crystal	system	functional	remark	result
glassy HfO2	one Kr atom, saddle point at one simulation cell's bottleneck, ring of 5 Hf + 5 O, centred 0.69 Å from the closest atom of the pristine glass, closest contact Kr···Hf 2.53 Å	r2SCAN+rVV10	a learned potential made the glass; bonds of the glass change; a lower path may be missing	harmonic vibrational frequency of the guest's highest mode with the glass atoms frozen 240 cm-1; ω_harm of the guest (2nd highest mode, fixed host) 180 cm-1
SiO2 in a low-density amorphous state	one H2O molecule, at the transition state in the bottleneck of one simulation cell, centered 3.02 Å from the nearest atom of the unperturbed glass, shortest contact H···O 2.19 Å	r2SCAN+rVV10	the glass is a bond-switching model; what the saddle joins is unconfirmed; a lower path may be missing; the top is approximate, as no saddle converged	7th highest harmonic normal-mode frequency of the gas species with the glass network fixed 100 cm-1; 8th highest harmonic normal-mode frequency of the gas species with the glass network fixed 70 cm-1
glassy InGaZnO4	one He atom, at one cell's bottleneck, in a ring of 1 Ga, 1 In, 2 Zn and 4 O atoms, centred 1.58 Å from the nearest atom of the undisturbed glass, closest contact He to Zn 1.85 Å, at the transition state	r2SCAN+rVV10	a learned potential made the glass	harmonic vibrational frequency of the guest's highest mode with the glass atoms frozen 870 cm-1; ω_harm of the guest (2nd highest mode, fixed host) 400 cm-1
amorphous HfSiO4	one H2O molecule, at one cell's lowest site, centred 2.5 Å from the nearest atom of the undisturbed glass, closest contact H to O 1.63 Å, at rest	r2SCAN+rVV10	a learned potential made the glass; for the intact gas, which may also react with the glass	harmonic vibrational frequency of the guest's highest mode with the glass atoms frozen 3800 cm-1; ω_harm of the guest (2nd highest mode, fixed host) 3240 cm-1; 3rd highest harmonic frequency of the guest (host atoms fixed) 1570 cm-1; 4th highest harmonic normal-mode frequency of the gas species with the glass network fixed 780 cm-1; 5th highest harmonic normal-mode frequency of the gas species with the glass network fixed 630 cm-1; 6th highest harmonic normal-mode frequency of the gas species with the glass network fixed 410 cm-1
organosilicate glass (SiCOH) with CH2 as a quarter of its bridges (modelled as Si32C16O48H32)	one H2O molecule, at one cell's lowest site, centred 2.52 Å from the nearest atom of the undisturbed glass, closest contact H to O 2.09 Å, at rest	r2SCAN+rVV10	the glass is a bond-switching model	harmonic vibrational frequency of the guest's highest mode with the glass atoms frozen 3790 cm-1; ω_harm of the guest (2nd highest mode, fixed host) 3690 cm-1; 3rd highest harmonic frequency of the guest (host atoms fixed) 1590 cm-1; 4th highest harmonic normal-mode frequency of the gas species with the glass network fixed 520 cm-1; 5th highest harmonic normal-mode frequency of the gas species with the glass network fixed 480 cm-1; 6th highest harmonic normal-mode frequency of the gas species with the glass network fixed 270 cm-1
glassy Al2SiO5	one Ar atom, saddle point at the diffusion bottleneck in one simulation cell, ring of 4 Al + 2 Si + 6 O, center 1.58 Å from the nearest unperturbed host atom, closest contact d(Ar–O) = 2.51 Å	r2SCAN+rVV10	a learned potential made the glass; bonds of the glass change	harmonic vibrational frequency of the guest's highest mode with the glass atoms frozen 320 cm-1; ω_harm of the guest (2nd highest mode, fixed host) 250 cm-1
a-SiN:H with 20 at.% H (Si44N62H26 model)	one H2O molecule, bottleneck of one cell, centre to nearest atom in the undisturbed glass: 0.76 Å, closest contact: H–H 1.76 Å, transition state	r2SCAN+rVV10	the glass is a bond-switching model; for the intact gas, which may also react with the glass; the gas reacts beyond the saddle	7th highest harmonic normal-mode frequency of the gas species with the glass network fixed 380 cm-1; 8th highest harmonic normal-mode frequency of the gas species with the glass network fixed 290 cm-1
amorphous SiCN:H with a hydrogen content of 21 at.% (simulation cell Si46N32C26H28)	one CH4 molecule, solute at rest in its lowest-energy site in one amorphous cell, centred 2.3 Å from the nearest atom of the solute-free host, minimum solute–host separation r(H–H) = 1.98 Å	r2SCAN+rVV10	the glass is a bond-switching model; for the intact gas, which may also react with the glass	7th highest harmonic normal-mode frequency of the gas species with the glass network fixed 1330 cm-1; 8th highest harmonic normal-mode frequency of the gas species with the glass network fixed 1310 cm-1; 9th highest harmonic normal-mode frequency of the gas species with the glass network fixed 1290 cm-1; 10th highest harmonic normal-mode frequency of the gas species with the glass network fixed 350 cm-1; 11th highest harmonic normal-mode frequency of the gas species with the glass network fixed 330 cm-1; 12th highest harmonic normal-mode frequency of the gas species with the glass network fixed 240 cm-1
amorphous carbon hydrogenated to 36 at.% H (model composition C96H54)	one H2 molecule, solute at rest in its lowest-energy site in one amorphous cell, centred 2.67 Å from the nearest atom of the solute-free host, minimum solute–host separation r(H–H) = 2.69 Å	r2SCAN+rVV10	the glass is a bond-switching model	harmonic vibrational frequency of the guest's highest mode with the glass atoms frozen 4300 cm-1; ω_harm of the guest (2nd highest mode, fixed host) 290 cm-1; 3rd highest harmonic frequency of the guest (host atoms fixed) 240 cm-1; 4th highest harmonic normal-mode frequency of the gas species with the glass network fixed 150 cm-1; 5th highest harmonic normal-mode frequency of the gas species with the glass network fixed 120 cm-1
amorphous carbon-doped silicon oxide (SiCOH) with a methyl/Si molar ratio of unity (represented by Si22C22O33H66)	one CO2 molecule, at the transition state in the bottleneck of one simulation cell, centered 1.13 Å from the nearest atom of the unperturbed glass, shortest contact O···H 2.30 Å	r2SCAN+rVV10	the glass is a bond-switching model	harmonic vibrational frequency of the guest's highest mode with the glass atoms frozen 2420 cm-1; ω_harm of the guest (2nd highest mode, fixed host) 1370 cm-1; 3rd highest harmonic frequency of the guest (host atoms fixed) 630 cm-1; 4th highest harmonic normal-mode frequency of the gas species with the glass network fixed 610 cm-1; 5th highest harmonic normal-mode frequency of the gas species with the glass network fixed 170 cm-1; 6th highest harmonic normal-mode frequency of the gas species with the glass network fixed 160 cm-1
Si30C10O55H30 supercell representing OSG (SiCOH) with 1 terminal methyl per 3 Si	one triplet O2 molecule, at the transition state in the bottleneck of one simulation cell, centered 1.66 Å from the nearest atom of the unperturbed glass, shortest contact O···H 2.32 Å	r2SCAN+rVV10	the glass is a bond-switching model; the search can miss sites where the gas takes an electron or reacts; what the saddle joins is unconfirmed; the top is approximate, as no saddle converged	harmonic vibrational frequency of the guest's highest mode with the glass atoms frozen 1630 cm-1; ω_harm of the guest (2nd highest mode, fixed host) 170 cm-1; 3rd highest harmonic frequency of the guest (host atoms fixed) 160 cm-1; 4th highest harmonic normal-mode frequency of the gas species with the glass network fixed 140 cm-1; 5th highest harmonic normal-mode frequency of the gas species with the glass network fixed 110 cm-1
glassy Nb2O5	one He atom, saddle point at a single cell's diffusion bottleneck, in an Nb6O6 ring, centered 2.08 Å from the closest atom of the guest-free glass, closest contact d(He–O) = 2.35 Å	r2SCAN+rVV10	a learned potential made the glass	harmonic vibrational frequency of the guest's highest mode with the glass atoms frozen 400 cm-1; ω_harm of the guest (2nd highest mode, fixed host) 260 cm-1